DFT results

Crystal  Case  Functional  Remark  ΔBE(Hf 4f7/2) vs. the substrate peak [eV]
hydroxylated monoclinic HfO$_{2}$ (001) facet with 7.6 μ-OH groups per nm²  surface Hf atom (bonded to 6 O, and to O of the adsorbate; 1.1 Å below the adsorbate-free surface's top heavy atom) beside intact adsorbed RuO4, surface coverage 0.95 nm⁻²  PBEsol ΔSCF on r2SCAN+rVV10 geometries  its lab check passed, but had no case like this; less sure for a transition metal in a compound  0.12